LAK on r²SCAN geometries predicts that an O atom (bonded to 1 Ga and 3 Zn; 2.82 Å from the defect) at an O vacancy (charge 0; the missing O was bonded to 2 Ga and 1 Zn; nearest metals Ga at 1.5 Å, Ga at 1.5 Å, Zn at 2.1 Å, Zn at 3.0 Å and Zn at 3.4 Å) in a-Ga-Zn-O (cation ratio Ga:Zn = 1:5) (remark: such values missed their lab check; a learned potential made the glass) has a quadrupole coupling C_Q of ¹⁷O of -3.01 MHz.

r2SCAN gives substitutional Sb on the Co site in cubic CoSi2 (space group No. 225) (remark: not checked against measurements) a solution energy (against bulk Sb and bulk Co) of 3.92 eV.

harmonic transition-state theory on rev-vdW-DF2 predicts that the reaction Ru(dmbd)* → Ru* + dmbd* on Al/Ru-terminated RuAl(110) (dmbd: 2,3-dimethylbutadiene) (remark: this method missed its lab check on barriers; a much lower path may exist; DFT didn't follow the whole path) has a log10 of the forward rate constant in s⁻¹ (200 °C) of -1.0, a log10 of the forward rate constant in s⁻¹ (300 °C) of 1.0, a log10 of the forward rate constant in s⁻¹ (400 °C) of 2.4 and a log10 of the backward rate constant in s⁻¹ (300 °C, per site at unit coverages) of 3.4.

r2SCAN gives substitutional Ba on the In site in tetragonal ordered In0.5Al0.5P (space group No. 115) a unpaired electrons (charge +1) of 0.0, a unpaired electrons (charge 0) of 1, a unpaired electrons (charge -1) of 0.0 and a local moment on the Ba atom (charge 0, in its PAW sphere) of 0.04 μB.

HISS + one-dimensional multiphonon theory with HSE06 coupling gives substitutional Ti on the Hf site next to a vacant O site in monoclinic HfO2 (space group No. 14) (O site with Hf coordination number 3 and average bond distance 2.08 Å, supercell moment 0 μB for charge +2, 1 μB for charge +1) (remark: from an extrapolated curve; other routes probably dominate; such values missed their lab check badly, and real capture can be far faster) a direct multiphonon capture cross-section at 300 K (electron capture at charge +2) of 3e-21 cm².

PBEsol gives CaAg2 (space group Imma) (remark: not checked against measurements) an electron-phonon coupling constant λ of 0.178, a transport electron-phonon coupling constant λ_tr (along a) of 0.159, a transport electron-phonon coupling constant λ_tr (along b) of 0.191, a transport electron-phonon coupling constant λ_tr (along c) of 0.164 and a logarithmic average phonon energy ω_log of 8.93 meV.

RPBE gives a single Pd adatom at a close-packed step of Nb(110) (remark: the slab's magnetism may be an artefact) an energy at the step's foot relative to the terrace of -0.347 eV.

r2SCAN gives an O atom (bonded to 2 In and 2 Zn at 1.95 to 2.24 Å) in a-In-Zn-O (cation ratio In:Zn = 2:1) (pristine structure from quench run 5) (remark: such values missed their lab check; a learned potential made the glass) a quadrupole coupling C_Q of ¹⁷O of 2.62 MHz and a field-gradient asymmetry η of 0.64.

HSE06 predicts that monoclinic (P21/c) HfO2 with Al on 3.12% and Y on 3.12% of cation sites and compensating vacancies on 1.56% of O sites (fully relaxed, single Hf30AlYO63 SQS) (remark: not checked against measurements) has a shortest edge of the pseudocubic cell of 5.137 Å, a middle edge of the pseudocubic cell of 5.172 Å and a longest edge of the pseudocubic cell of 5.289 Å.

r²SCAN+rVV10 predicts that a gain peak (mostly the scissor of CH2 bonded to two C) in the infrared difference spectrum (after less before, reacting groups only, field normal to the surface, 20 cm-1 line width) of the step Si-H* + Ru(EtCp)(dmpd) → Si-Ru(EtCp)* + Hdmpd (dmpd = 2,4-dimethylpentadienyl) on Si(100)-(2×1) with the dangling bond of each dimer atom saturated by H (computational cell 1.2 nm² in area) (remark: the product may have lower forms) has a harmonic wavenumber of 1454 cm-1.

r²SCAN+rVV10 gives the reaction GaH(g) → GaH* (adsorption of a growth species) on clean InN(10-10) surface (slab model with a 1.61 nm² lateral cell) (remark: not checked against measurements) an adsorption energy (negative if bound) of -3.05 eV.

LDA predicts that polar Pca2₁ HfO2 with cation-site fractions of 6.25% La and 6.25% Ta (Hf28La2Ta2O64 SQS (one configuration), (001) film strained biaxially by +2%, collective polarization reversal with role reversal of polar and spacer layers) (remark: not checked against measurements) has a switching barrier of 23.4 meV per formula unit, an energy of the reversed state relative to the start, with the dopants left in place of -3.7 meV per formula unit and a spontaneous polarization (half the charge switched along c) of 48.3 μC/cm².

r²SCAN+rVV10 predicts that a neutral Bi atom on Sb's site in clean InSb(110) surface (slab model with a 1.80 nm² lateral cell) has a Bader charge of the Bi atom (in the top atomic layer) of -0.29 e, a Bader charge of the Bi atom (in the second atomic layer) of -0.44 e, a Bader charge of the Bi atom (in the third atomic layer) of -0.45 e, a Bader charge of the Bi atom (in the fourth atomic layer) of -0.44 e and a Bader charge of the Bi atom (in the sixth atomic layer) of -0.44 e.

PBEsol gives diffusion of oxygen along the Σ5 (310)[001] symmetrical tilt grain boundary in body-centered cubic molybdenum (remark: the same calculation in r2SCAN missed its lab check; the path in the bulk is nearly flat, and its top is unsure) an activation energy in the easiest direction minus the bulk's of 0.80 eV.

LAK on r²SCAN geometries gives an O atom (bonded to 1 In and 2 Ga; 3.49 Å from the defect) at interstitial H (charge +1; as a hydroxyl; nearest metals Ga at 2.5 Å, In at 2.7 Å, In at 2.7 Å, Ga at 2.8 Å and In at 3.1 Å) in a-In-Ga-O (cation ratio In:Ga = 1:1) (remark: such values missed their lab check; a learned potential made the glass) a quadrupole coupling C_Q of ¹⁷O of 4.29 MHz.

HSE06 predicts that substitutional Cl on the C site next to substitutional P on the Si site in 4H-CSi (space group No. 186) (4H polytype, charge +1, spin 1/2, on the hexagonal site of C and the hexagonal site of Si, about Cs symmetry, nucleus: C with 4 Si at 1.88 to 1.90 Å, 4.4 Å from the atom with the most spin) has an isotropic ¹³C hyperfine coupling a of 23.6 MHz, an axial ¹³C hyperfine coupling b (A∥ = a + 2b) of 1.45 MHz, a net spin on the atom (in its Voronoi cell) of 0.015 electrons, a net s spin on the atom (in its PAW sphere) of 0.003 electrons and a net p spin on the atom (in its PAW sphere) of 0.008 electrons.